Simulation summary

r2SCAN+rVV10 gives CPONCl₂ in P2₁/c a volume of 20.1 Å³ per atom.
DFT (r2SCAN) predicts that Zn₆Au₂Ag in C2/m has an absorption of a small sphere in water (400 to 700 nm) of 17 μm²/μm³ and an absorption of a small sphere in water (700 to 1350 nm) of 2.1 μm²/μm³.
DFT (r2SCAN) predicts that WCrMn in Imma has a mean Bader charge (W) of 0.03 e, a mean Bader charge (Cr) of 0.15 e and a mean Bader charge (Mn) of -0.18 e.
r2SCAN+rVV10 predicts that C12H9CdCl2N3 in P-1 has an energy above hull of 179 meV/atom, a cohesive energy of 5.06 eV/atom and a density of 2.15 g/cm³.
DFT (r2SCAN) gives GaNi₉Cr₂ in P4/mmm an interband ε2 (0.5 eV) of 88, an interband ε2 (0.75 eV) of 64, an interband ε2 (1 eV) of 52, an interband ε2 (1.25 eV) of 50, an interband ε2 (1.5 eV) of 49 and an interband ε2 (2 eV) of 32.
DFT (r2SCAN) predicts that La2(SeO4)3 in R-3c has an electrons per atom (filled shells, La 5d) of 1.0, a band centre from the valence band top (filled shells, La 5d) of -2.85 eV, an electrons per atom (filled shells, La 4f) of 0.2, a band centre from the valence band top (filled shells, La 4f) of -1.81 eV, an electrons per atom (filled shells, Se 4p) of 1.3 and a band centre from the valence band top (filled shells, Se 4p) of -4.92 eV.
DFT (r2SCAN) gives Sr2HfIrO6 in Fm-3m an absorption of a small sphere in water (400 to 700 nm) of 0.88 μm²/μm³ and an absorption of a small sphere in water (700 to 1350 nm) of 2.3 μm²/μm³.
r2SCAN+rVV10 gives PuKCl₅ in C2/c a mean electron effective mass of 22.00 electron masses.